Calculated properties

When Fe on Ga's site next to S on N's site in wurtzite GaN in P63mc (charge +1, spin 5/2, about C3v symmetry, nucleus: Ga with 4 N at 1.94 to 1.96 Å, 3.23 Å from the atom with the most spin, mean of 6 alike) is calculated with HSE (remark: the isotropic part lacks core polarization), the isotropic ⁶⁹Ga hyperfine coupling a is 7.40 MHz and the axial ⁶⁹Ga hyperfine coupling b (A∥ = a + 2b) is 1.14 MHz.